DFT results

| formula | space group | system | functional | remark | energy of formation [eV] |
|---|---|---|---|---|---|
| Al7P6As | No. 44 | neutral aluminum-on-phosphorus antisite (Al_P) (site 2 of 3), 28-site supercell, all Δμ = 0 relative to the elemental phases | PBEsol | - | 4.25 |
| Zr6RhSn | No. 200 | neutral zirconium-on-tin antisite (Zr_Sn), 32-site supercell, all Δμ = 0 relative to the elemental phases | rev-vdW-DF2 | doubtful: it includes the strain energy of another functional's geometry | 1.61 |
| InGaBAs3 | No. 1 | neutral indium-on-gallium antisite (In_Ga) (site 1 of 2), 24-site supercell, all Δμ = 0 relative to the elemental phases | SevenNet-l3i5 (machine-learned potential) | - | 0.21 |
| SnGe3 | P3m1 | neutral Sn-on-Ge antisite (site 5 of 6), 32-atom cell, Sn-rich | r²SCAN | - | 0.20 |
| Sn3Ge8Si | No. 8 | neutral tin interstitial (Sn_i), 36-site supercell, all Δμ = 0 relative to the elemental phases | r²SCAN | doubtful | 3.08 |
| ordered Hg0.875Zn0.125Te | No. 38 | neutral tellurium interstitial (Te_i), 32-site supercell, all Δμ = 0 relative to the elemental phases | r2SCAN+D3(BJ)-ATM | doubtful: the cell, or its vacuum, may be too small for this result | 1.29 |
| MgPb2Sn2Se5 | Imm2 | neutral Se-on-Pb antisite (site 2 of 2), 30-atom cell, from the pure elements | rVV10 | doubtful: it includes the strain energy of another functional's geometry | 2.30 |
| Y2Sc4AlN7 | R-3m | neutral Li interstitial, 42-atom cell, from the pure elements | r²SCAN | - | 2.05 |
| ordered GaP0.8Sb0.2 | No. 82 | neutral gallium monovacancy (V_Ga) (next to 3 P and 1 Sb), 30-site supercell, all Δμ = 0 relative to the elemental phases | PBEsol | - | 3.34 |
| H2ZnSO5 | C2/c | neutral Zn-on-S antisite, 36-atom cell, from the pure elements | PET-OMat-S+D3(BJ) (machine-learned potential) | - | 9.40 |
| HfGeO4 | No. 125 | neutral germanium monovacancy (V_Ge), 48-site supercell, all Δμ = 0 relative to the elemental phases | HSE06 | doubtful: it includes the strain energy of another functional's geometry | 13.06 |
| RuPt4Cu2Al | No. 123 | neutral ruthenium-on-platinum antisite (Ru_Pt), 32-site supercell, all Δμ = 0 relative to the elemental phases | r²SCAN | - | 0.52 |
| GaAl5As6 | Pmm2 | neutral Ga-on-Al antisite (site 3 of 3), 24-atom cell, from the pure elements | TPSS | doubtful: it includes the strain energy of another functional's geometry | 0.32 |
| Ba2La2ZnW2O12 | No. 148 | neutral lanthanum interstitial (La_i), 38-site supercell, all Δμ = 0 relative to the elemental phases | r2SCAN+D3(BJ) | doubtful: it includes the strain energy of another functional's geometry | 2.16 |
| VCr2AlB4 | No. 47 | neutral oxygen in an interstitial position (O_i), 32-site supercell, all Δμ = 0 relative to the elemental phases | optPBE-vdW | doubtful: it includes the strain energy of another functional's geometry | -1.49 |
| ordered In0.625Ga0.375As | No. 6 | neutral indium monovacancy (V_In) (site 4 of 5), 32-site supercell, all Δμ = 0 relative to the elemental phases | r2SCAN+rVV10 | doubtful | 3.64 |
| Cu3Au-type MgPt3 | - | neutral platinum-on-magnesium antisite (Pt_Mg), in the platinum-rich limit, using a cell of 32 atoms | r²SCAN | doubtful | -0.04 |
| ordered Sn0.1Ge0.1Si0.8 | No. 1 | neutral silicon monovacancy (V_Si) (site 2 of 8), 30-site supercell, all Δμ = 0 relative to the elemental phases | HSE06 | doubtful: it includes the strain energy of another functional's geometry | 2.90 |
| RuRhZnSn | No. 216 | neutral tin monovacancy (V_Sn), 32-site supercell, all Δμ = 0 relative to the elemental phases | MACE-MPA-0 (machine-learned potential) | - | 3.40 |
| Mg14InBi | No. 123 | neutral magnesium monovacancy (V_Mg) (site 5 of 5), 32-site supercell, all Δμ = 0 relative to the elemental phases | PBEsol | - | 0.66 |
| NbRhCu4 | No. 216 | neutral niobium-on-rhodium antisite (Nb_Rh), 24-site supercell, all Δμ = 0 relative to the elemental phases | r²SCAN | - | 1.56 |
| NbCr | Pm-3m | neutral Cr-on-Nb antisite, 32-atom cell, Cr-rich | r2SCAN+rVV10 | - | 1.03 |
| Ti5NbIr6 | No. 71 | neutral nitrogen in an interstitial position (N_i), 24-site supercell, all Δμ = 0 relative to the elemental phases | MACE-MPA-0 (machine-learned potential) | - | -0.78 |
| MgCd2S2Te | No. 156 | neutral tellurium monovacancy (V_Te), 24-site supercell, all Δμ = 0 relative to the elemental phases | SevenNet-l3i5 (machine-learned potential) | - | 1.66 |